Simulation summary

one calcium atom on an unsupported 1T-SnS2 monolayer with two sulfur vacancies, one on each side, at the closest possible distance; r2SCAN+rVV10 (remark: this method missed its lab check; may not be converged); transition-state energy relative to the isolated atom, for passage through the sheet: -2.40 eV; energy relative to bulk Ca at the transition state for passing through: -0.16 eV; saddle-point energy for permeation through the sheet, relative to an adatom on the pristine sheet: 1.71 eV
one Se atom on suspended monolayer hexagonal BN with a 21.8° tilt boundary composed of pentagon and heptagon rings that has B–B bonds, inequivalent top and bottom sides of the relaxed defect, top assigned to one of them by convention; RPBE-D3(0) on r2SCAN+rVV10 geometries (remark: r2SCAN+rVV10 missed the one such barrier measured; bonds of the sheet break open; partly strain, at r2SCAN+rVV10's lattice constant); energy of the penetration transition state with respect to the isolated atom: 2.93 eV; saddle-point energy for passage through the sheet, relative to the pristine-sheet adatom: 3.34 eV
one Nb atom on free-standing monolayer 1H-MoS2 with Nb in place of one Mo; HSE06+rVV10 on r2SCAN+rVV10 geometries (remark: the same calculation in r2SCAN+rVV10 missed its lab check); transition-state energy relative to the isolated atom, for passage through the sheet: -1.74 eV; saddle-point energy for permeation through the sheet, relative to an adatom on the pristine sheet: 0.95 eV
one Pt atom on free-standing single-layer 1H-MoS2 with 2 S vacancies at nearest separation across the two faces, at +4% (tensile) biaxial strain; HSE06+rVV10 on r2SCAN+rVV10 geometries (remark: the same calculation in r2SCAN+rVV10 missed its lab check; may not be converged); transition-state energy relative to the isolated atom, for passage through the sheet: -5.89 eV; saddle-point energy for permeation through the sheet, relative to an adatom on the pristine sheet: -2.74 eV
one Br atom on free-standing graphene with a divacancy rebuilt as three pentagons and three heptagons; HSE06-D3(BJ) on r2SCAN+rVV10 geometries (remark: r2SCAN+rVV10 missed the one such barrier measured; bonds of the sheet break open; partly strain, at r2SCAN+rVV10's lattice constant); energy of the penetration transition state with respect to the isolated atom: 7.43 eV; transition-state energy for crossing the sheet vs. ½ Br2: 8.58 eV; saddle-point energy for passage through the sheet, relative to the pristine-sheet adatom: 8.01 eV
one Si atom on free-standing monolayer h-BN with a 21.8° tilt boundary of pentagons and heptagons, with B-B bonds, the relaxed defect's two sides differ, and one is called the upper; RPBE-D3(0) on r2SCAN+rVV10 geometries (remark: r2SCAN+rVV10 missed the one such barrier measured; bonds of the sheet break open; partly strain, at r2SCAN+rVV10's lattice constant); energy of the penetration transition state with respect to the isolated atom: 0.49 eV; saddle-point energy for passage through the sheet, relative to the pristine-sheet adatom: 1.15 eV
one F atom on freestanding graphene with an SW defect; HSE06-D3(BJ) on r2SCAN+rVV10 geometries (remark: r2SCAN+rVV10 missed the one such barrier measured; bonds of the sheet break open; partly strain, at r2SCAN+rVV10's lattice constant); energy of the penetration transition state with respect to the isolated atom: 3.42 eV; transition-state energy for crossing the sheet vs. ½ F2: 4.18 eV; saddle-point energy for passage through the sheet, relative to the pristine-sheet adatom: 4.66 eV
one Sc atom on free-standing monolayer 1T-PtSe2 with one Pt vacancy; r2SCAN+rVV10 (remark: this method missed its lab check; may not be converged; the atom pulls one of the sheet's from its place); transition-state energy relative to the isolated atom, for passage through the sheet: -5.87 eV; energy relative to bulk Sc at the transition state for passing through: -1.67 eV; saddle-point energy for permeation through the sheet, relative to an adatom on the pristine sheet: -1.42 eV
one Zr atom on free-standing monolayer 1H-MoS2 with O in place of both S atoms of one column; RPBE on r2SCAN+rVV10 geometries (remark: the same calculation in r2SCAN+rVV10 missed its lab check); transition-state energy relative to the isolated atom, for passage through the sheet: -0.66 eV; saddle-point energy for permeation through the sheet, relative to an adatom on the pristine sheet: 1.87 eV
one Se atom on free-standing graphene with a 21.8° tilt boundary of pentagons and heptagons; r2SCAN+rVV10 (remark: r2SCAN+rVV10 missed the one such barrier measured; bonds of the sheet break open); energy of the penetration transition state with respect to the isolated atom: 6.15 eV